RbNdSe2(0001) deposited on La3TaO7(110) by r2SCAN+rVV10 with HSE06 band edges (remark: 4f levels left out) -> valence-band edge of the film above that of the substrate 0.537 eV, conduction-band edge of the film above that of the substrate -1.88 eV
Cu2CdSiSe4(110) deposited on ZnO(10-10) by r2SCAN+rVV10 with HSE06 band edges -> valence-band edge of the film above that of the substrate 1.45 eV, conduction-band edge of the film above that of the substrate 0.499 eV